Computed values

pristine Re(0001), ordered monolayer of the amine C18H39N (R-NH2 → RNH2*, R = octadecyl), 3.81 molecules per nm², 1 per cell
functional: rev-vdW-DF2
number of gauche bonds in the tails: 0 per cell
mean number of bonds to the surface: 1 per molecule
bond length from the molecule's N to the surface's Re: 2.30 Å

hydroxylated monoclinic ZrO2(-111), with 4.5 bridging OH per nm², C atom (bonded to 3 H and C; one of 4 alike) of intact adsorbed Si(OEt)4, coverage 0.75 per nm²
functional: HSE06 ΔSCF on r²SCAN+rVV10 geometries
remark: not checked against measurements; a bond of the surface opens
core-level C 1s binding-energy shift (relative to C bonded to 3 H and C in gaseous Si(OEt)4): -0.44 eV

rhombohedral LaAlO₃ (space group R3̄c), nearest-neighbor Mg_Al–V_O pair, in its lowest form at each charge
functional: r²SCAN
remark: rough, as the host's stress is far from linear; the supercell may bias an open shell's anisotropy; not checked against measurements
lowest principal value of the elastic dipole (positive if it expands the crystal) (charge 0): 2.9 eV
middle principal value of the elastic dipole (positive if it expands the crystal) (charge 0): 6.7 eV
highest principal value of the elastic dipole (positive if it expands the crystal) (charge 0): 7.3 eV

corundum (Al₂O₃), Moᵢ center, net spin 1 μB at charge -1 and 0 μB at charge -2
functional: r²SCAN
remark: one charge is never the lowest (negative U); such barriers missed their lab check, and real ones can be far lower
classical capture barrier from the configuration-coordinate curves (electron capture at charge -1): 0.00 eV
Marcus capture barrier (electron capture at charge -1): 0.00 eV

interstitial O atom near the interface of Al₂SiO₅ with GaN(0001), 3.1 Å into the amorphous Al2SiO5 from interface 2, the N face, (000-1), of GaN against Al2SiO5, bonded to 1 Al + 1 O at charge +1, bonded to 1 Al + 1 Si at charge -2
functional: HSE06
remark: one site in one model
net spin moment (charge state +1): 1 μB
length of the O atom's shortest bond, to O (charge state +1): 1.301 Å
intrinsic atomic orbital (IAO) charge of the O atom (charge state +1): -0.12 e
largest Hirshfeld spin of one atom, on O (charge state +1): 0.55 μB

HfZrO4 (space group Pc), Ta on Hf's site next to Y on Hf's site, polar orthorhombic phase, Hf and Zr in alternate (001) planes, charge +1, spin 1/2, about C1 symmetry
functional: HSE06
remark: a lower, rearranged state exists
net spin on all the Hf atoms: -0.03 electrons
net spin on all the O atoms: 1.04 electrons
net spin on all the Ta atoms: 0.00 electrons
net spin on all the Y atoms: 0.00 electrons
net spin on all the Zr atoms: -0.01 electrons

pristine Al(111), surface Al atom (bonded to 6 Al, and to F of the adsorbate; 0.3 Å above the adsorbate-free surface's top heavy atom) beside reacted MoF6 (split into F4Mo (on Al) and 2 × F (on Al)), coverage 0.91 per nm²
functional: RPBE ΔSCF on r²SCAN+rVV10 geometries
remark: its lab check passed, but had no case like this; other products may be lower
core-level Al 2p3/2 binding energy (from the Fermi level, calibrated to one measured line): 72.90 eV
core-level Al 2p3/2 binding-energy shift (relative to the substrate's own line): 0.26 eV

WSi2 (space group I4/mmm), Bi migration by the vacancy mechanism, on Si's site, paired with a vacancy of Si
functional: RPBE on r²SCAN geometries
remark: not checked against measurements; activation energies built on it missed their lab check
migration barrier (within the (001) plane): 1.07 eV
upper bound on the migration barrier (in all three dimensions): 1.94 eV
top of the highest hop in which the guest moves (above the lowest guest-vacancy pair): 0.46 eV